C9H16CuN2O7 in P-1 by r2SCAN+rVV10 → effective mass of electrons in the [10−1] direction 32 m_0
Zn-Ga compound ZnGa15 in P-6m2 by r²SCAN → volume per atom 18 Å^3/atom
Y5Mg4Ga in P4/mmm by r²SCAN → imaginary part of the interband dielectric function at 0.5 eV 47, imaginary part of the interband dielectric function at 0.75 eV 26, imaginary part of the interband dielectric function at 1 eV 30, imaginary part of the interband dielectric function at 1.25 eV 24, imaginary part of the interband dielectric function at 1.5 eV 23, imaginary part of the interband dielectric function at 2 eV 16
Cs3YbBr6 (cesium ytterbium bromide) in P4_2/m by r2SCAN+rVV10 → band center ε_4p − E_VBM of occupied Br states -0.99 eV